YMoB4 [Pbam] by r²SCAN+rVV10 → formation energy -0.69 eV per atom
NiBBi [P4/nmm, #129] by r²SCAN+rVV10 → formation energy 0.17 eV per atom
NiCl2 [Fd-3m, #227] by r²SCAN+U+rVV10 → formation energy -1.04 eV per atom [experiment: NiCl2 (R-3m): formation enthalpy = -75.5 kcal/mol, or -1.09 eV/atom (298 K)]
SrTiC [P42/m, #84] by r2SCAN → formation energy -0.27 eV per atom
Cr3O5 [C2/c, #15] by HSE06 → formation energy -2.16 eV per atom
CrSi3 [P-1, #2] by r2SCAN → formation energy -0.11 eV per atom
MnHf(BO3)2 [R-3] by r²SCAN+U → formation energy -2.94 eV per atom
Zn2GeO3 [C2/c, #15] by r2SCAN → formation energy -1.51 eV per atom
Cu9Si12CO32F6 [P-1, #2] by r²SCAN+U+rVV10 → formation energy -2.37 eV per atom
Y2NiSiO6 [I-42d, #122] by r²SCAN+U → formation energy -3.14 eV per atom
MnWSiS6 [Pm] by r²SCAN+rVV10 → formation energy -0.78 eV per atom
RaRhCuH6 [P213, #198] by r2SCAN → formation energy -0.32 eV per atom
calcite-type AlBO3 by r2SCAN → formation energy -2.96 eV per atom
HfTi3O5 [P-1, #2] by r²SCAN+U → formation energy -2.93 eV per atom
SrBeI4 [I41/a, #88] by r2SCAN → formation energy -1.24 eV per atom
Ti2TaC3 [Pnma, #62] by r2SCAN → formation energy -0.95 eV per atom
Sc2BiTe [P63/mmc, #194] by r2SCAN → formation energy -1.10 eV per atom
TaPd2Se4 [P21/m, #11] by r²SCAN+rVV10 → formation energy -0.52 eV per atom
La2WO5(O2) [P21/c] by r²SCAN+rVV10 → formation energy -2.91 eV per atom
ZnWSiN4 [P4122] by r2SCAN → formation energy -0.41 eV per atom
Cs5InTe4 [I222] by r²SCAN+rVV10 → formation energy -1.13 eV per atom
CuBS2 [I-42d, #122] by r2SCAN → formation energy -0.45 eV per atom
BaGeIrO6 [P-31c, #163] by r2SCAN → formation energy -1.70 eV per atom
MnGeBO5 [P21/m, #11] by r²SCAN+U → formation energy -2.12 eV per atom